First-principles data

- P3121 AlPO4(0001) with an I4/mmm HfH2(112) overlayer: r²SCAN+rVV10 with HSE06 band edges (remark: this method failed a lab check: a barrier's change between two metals on one substrate) electron Schottky barrier 2.81 eV, hole Schottky barrier 5.03 eV
- Pmc21 AlGaN2(100) [wurtzite (11-20)] with a C2/c Pd5B2(100) overlayer: r²SCAN+rVV10 with HSE06 band edges (remark: this method failed a lab check: a barrier's change between two metals on one substrate) electron Schottky barrier 1.97 eV, hole Schottky barrier 2.42 eV
- monolayer ZrSe3 on Pb(111): r²SCAN+rVV10 with HSE06 band edges (remark: the sheet didn't stay whole; this method failed a lab check: a barrier's change between two contacts, against spectra) electron Schottky barrier 0.509 eV, hole Schottky barrier 0.715 eV
- PdTe2/1L-GaS junction: r²SCAN+rVV10 with HSE06 band edges (remark: this method failed a lab check: a barrier's change between two contacts, against spectra) electron Schottky barrier 1.11 eV, hole Schottky barrier 2.16 eV
- R32 Ga7Te10(01-12) with a Pm-3m HfRu(110) overlayer: r²SCAN+rVV10 with HSE06 band edges (remark: this method failed a lab check: a barrier's change between two metals on one substrate) electron Schottky barrier 0.776 eV, hole Schottky barrier 0.711 eV
- Ru/AlGaSb2(110): r²SCAN with HSE06 band edges (remark: this method failed a lab check: a barrier's change between two contacts on one III–V crystal; this method failed a lab check: a barrier's change between two nitrides or other such compounds on Si or Ge) electron Schottky barrier 0.397 eV, hole Schottky barrier 0.451 eV
- I41/a BaMoO4(001) with a Fm-3m Au(100) overlayer: r²SCAN+rVV10 with HSE06 band edges (remark: this method failed a lab check: a barrier's change between two metals on one substrate) electron Schottky barrier 1.99 eV, hole Schottky barrier 3.54 eV
- R-3m GaGeTe(0001) with a Pm-3m NbIr3(110) overlayer: r²SCAN+rVV10 with HSE06 band edges (remark: this method failed a lab check: a barrier's change between two metals on one substrate) electron Schottky barrier 0.501 eV, hole Schottky barrier 0.303 eV
- I-42d SiO2(101) with a P-3m1 Sc2C(0001) overlayer: r²SCAN+rVV10 with HSE06 band edges (remark: this method failed a lab check: a barrier's change between two metals on one substrate) electron Schottky barrier 2.37 eV, hole Schottky barrier 5.46 eV
- Er3Si5/CdS(0001): r²SCAN with HSE06 band edges (remark: this method failed a lab check: a barrier's change between two contacts on one III–V crystal; this method failed a lab check: a barrier's change between two nitrides or other such compounds on Si or Ge; 4f levels left out) electron Schottky barrier 0.467 eV, hole Schottky barrier 1.70 eV
- AuAl2(111)/1L-phosphorene junction: r²SCAN+rVV10 with HSE06 band edges (remark: the sheet didn't stay whole; this method failed a lab check: a barrier's change between two contacts, against spectra) electron Schottky barrier 0.448 eV, hole Schottky barrier 1.07 eV
- Sb(0001) on GeO2(0001) (quartz structure): r²SCAN+rVV10 with HSE06 band edges electron Schottky barrier 0.299 eV
- C2/m Pt3Si(10-1) on Fd-3m MgAl2O4(110): r²SCAN+rVV10 with HSE06 band edges (remark: this method failed a lab check: a barrier's change between two metals on one substrate) electron Schottky barrier 3.66 eV, hole Schottky barrier 3.61 eV
- Pna21 CdP2(100) with a Pmn21 TaIrTe4(001) overlayer: r²SCAN+rVV10 with HSE06 band edges (remark: this method failed a lab check: a barrier's change between two metals on one substrate) electron Schottky barrier 1.48 eV, hole Schottky barrier 0.634 eV
- I41/amd TiO2(101) with a Fm-3m Rh(110) overlayer, lattice match 2: r²SCAN+rVV10 with HSE06 band edges (remark: this method failed a lab check: a barrier's change between two metals on one substrate) electron Schottky barrier 0.345 eV, hole Schottky barrier 3.25 eV; vs experiment: Rh on TiO2 (rutile): Schottky barrier for electrons = 0.6 eV (n-type, in air)
- Im-3m Na(110) on P-3m1 Mg3Sb2(10-11): r²SCAN+rVV10 with HSE06 band edges (remark: this method failed a lab check: a barrier's change between two metals on one substrate) electron Schottky barrier -0.0895 eV, hole Schottky barrier 0.607 eV
- Cmc21 Si2N2O(110) with an Im-3m Ra(110) overlayer: r²SCAN+rVV10 with HSE06 band edges (remark: this method failed a lab check: a barrier's change between two metals on one substrate) electron Schottky barrier 3.12 eV, hole Schottky barrier 3.53 eV
- Pnnm Bi2O2S(021) with a P-3m1 PtTe2(0001) overlayer: r²SCAN+rVV10 with HSE06 band edges (remark: this method failed a lab check: a barrier's change between two metals on one substrate) electron Schottky barrier 0.312 eV, hole Schottky barrier 1.02 eV
- C2/m Sc2Si2O7(110) with an I4/mmm TiAl3(001) overlayer: r²SCAN+rVV10 with HSE06 band edges (remark: this method failed a lab check: a barrier's change between two metals on one substrate) electron Schottky barrier 1.27 eV, hole Schottky barrier 5.11 eV
- I41/a BaWO4(001) with a Cmcm TiSi2(010) overlayer: r²SCAN+rVV10 with HSE06 band edges (remark: this method failed a lab check: a barrier's change between two metals on one substrate) electron Schottky barrier 1.51 eV, hole Schottky barrier 4.71 eV
- Au/InGaAs2(110): r²SCAN with HSE06 band edges (remark: this method failed a lab check: a barrier's change between two contacts on one III–V crystal; this method failed a lab check: a barrier's change between two nitrides or other such compounds on Si or Ge) electron Schottky barrier 0.105 eV, hole Schottky barrier 0.414 eV
- Pnma CaZrO3(010) with a C2/m CuAl(001) overlayer: r²SCAN+rVV10 with HSE06 band edges (remark: this method failed a lab check: a barrier's change between two metals on one substrate) electron Schottky barrier 1.31 eV, hole Schottky barrier 4.32 eV
- Hf5Si3/Si(111): r²SCAN with HSE06 band edges electron Schottky barrier 0.468 eV, hole Schottky barrier 0.651 eV
- Pnma Tl2BeF4(100) with a P63mc MoN(11-20) overlayer: r²SCAN+rVV10 with HSE06 band edges (remark: this method failed a lab check: a barrier's change between two metals on one substrate) electron Schottky barrier 1.18 eV, hole Schottky barrier 3.89 eV